Calculated properties

Crystal; Space group; Method; Theoretical band gap including spin-orbit coupling [eV]
RbCoPuS3; Cmcm, No. 63; DFT-r2SCAN; 0.00
Hf2ZrPd4Sb4; Pm; DFT-r2SCAN; 0.00